Crystal, Case, Method, Remark, Result
organosilicate glass (SiCOH) with 25% of the bridging O atoms replaced by CH2 (Si32C16O48H32 supercell), "reaction Si-C + HF → Si-F + H-C of one molecule with one Si-C bond, at one 1.86 Å bond picked as typical, with the attacked Si bonded to 2 O and 2 C, and the leaving C to 2 H and 2 Si at angles of 108°, 110° and 118° to the bond", rev-vdW-DF2 on r²SCAN+rVV10 geometries, the same calculation in r2SCAN+rVV10 missed its lab check on reaction energies; the glass is a bond-switching model, "energy of reaction from the separated gas molecule and glass, negative when energetically favored -0.73 eV"
amorphous HfO2 with 6.7 OH/nm², "reaction O-[C6H11]* + HfCp(NMe2)3 → O-Hf(C5H5)(NMe2)2* + [C6H11]NMe2 (HfCp(NMe2)3 = (cyclopentadienyl)tris(dimethylamido)hafnium) at a full inhibitor layer of 3-hexyne (bound by hexyne + H* → C6H11*; 2.5 per nm²), 1.19 nm² cell", ωB97M-V//r²SCAN+rVV10, not checked against measurements; one patch of a glass that a learned potential made; the separated products may be too high, net reaction energy with reactants and products at infinite separation -0.38 eV
the reaction cyclo[CCCH(O)CHCH]* → CCHCHCH(C)O* on Ru(10-11), -, optB88-vdW//rev-vdW-DF2, not checked against measurements, energy of reaction with all species adsorbed separately -0.73 eV
F–P bond breaking in PF* to yield F* and P* on Si-terminated PtSi(011) (crystal axes b < a < c), -, optB88-vdW//rev-vdW-DF2, not checked against measurements, energy of reaction with all species adsorbed separately -1.31 eV
decomposition of adsorbed Ir(CH3C(CH2)CH3)(CO)3 to adsorbed Ir(CO)3 and CH3C(CH2)CH3 species on the Al/Ir-terminated (110) surface of IrAl, -, RPBE//rev-vdW-DF2, this method puts whole depositions too far uphill, energy of reaction with all species adsorbed separately -0.66 eV
the reaction CH2CHCH2* → CH2CHCH* + H* on Ir(211), -, optB88-vdW//rev-vdW-DF2, not checked against measurements, energy of reaction with all species adsorbed separately -0.02 eV
"F atom transfer from adsorbed Al(CH3)F2 to the Al-terminated Al3Ta(110) surface, leaving Al(CH3)F*", -, optB88-vdW//rev-vdW-DF2, this method puts whole depositions too far uphill, energy of reaction with all species adsorbed separately 0.76 eV
reaction Al(Me-amd)I* → AlI* + Me-amd* on Al-terminated θ-CuAl2(001), "Me-amd: N,N'-dimethylacetamidinate", rev-vdW-DF2, this method puts whole depositions too far uphill, energy of reaction with all species adsorbed separately 0.25 eV
amorphous SiO2 with 4.1 OH/nm², "reaction O-H* + Ru(dmpd)2 → O-Ru(dmpd)* + Hdmpd (Ru(dmpd)2 = bis(2,4-dimethylpentadienyl)ruthenium) at a full inhibitor layer of acetic acid (bound by AcOH + OH* → C2H3O2* + H2O; 3.4 per nm²), less one molecule per cell,, 1.45 nm² cell", HSE06-D3(BJ)//r²SCAN+rVV10, not checked against measurements; a spectator ligand has slipped on or left its metal; one patch of a glass that a learned potential made; the slab has a lower form, "reaction energy with the products still adsorbed, referenced to the separated reactants 0.50 eV"
bare copper(111), "reaction Ru(tmm)(CO)3 → Ru(tmm)(CO)2* + CO* (Ru(tmm)(CO)3 = tricarbonyl(trimethylenemethane)ruthenium) at a full inhibitor layer of butylamine (bound by BuNH2 → C4H10N* + ½ H2; 6.1 per nm²), less one molecule per cell,, 1.48 nm² cell", optB88-vdW//r²SCAN+rVV10, not checked against measurements, "reaction energy with the products still adsorbed, referenced to the separated reactants 2.42 eV"
surface reaction RhH(PF3)2* → Rh(PF3)2* + H* on the Si-terminated MnP-type RhSi(011) surface (axes b < a < c), -, optB88-vdW//rev-vdW-DF2, this method puts whole depositions too far uphill, energy of reaction with all species adsorbed separately -0.17 eV
"loss of one H atom from adsorbed CH3NCH2 to the W(110) surface, leaving CH3NCH* and H*", -, rev-vdW-DF2, not checked against measurements, energy of reaction with all species adsorbed separately -0.70 eV